Computed values

formula	case	theory	remark	result
hydroxylated m-HfO2(001) [7.6 bridging OH nm⁻², 3.8 OH nm⁻² → Br]	reaction OH(surface) + HBr(g) → Br(surface) + H2O(g), surface area of 1.05 nm² per cell	RPBE//r²SCAN+rVV10	not checked against measurements	mean energy of reaction for raising the coverage from 1.9 per nm² to this value 0.14 eV
α-cristobalite SiO2(101) with 4.9 single silanols per nm²	band of the O-H stretch of OH bonded to Si (the lower in wavenumber of 2 such; one mode per cell) at the reacting site after the step Zn-O-H* + HfCl4 → Zn-O-HfCl3* + HCl (earlier: ZnMe2 binds at O-H and loses Me as CH4, then H2O replaces the grafted group's Me with OH, releasing CH4), 1.6 nm² cell	rev-vdW-DF2	such values missed their lab check in r2SCAN+rVV10; the product may have lower forms	harmonic frequency ω 3644 cm^-1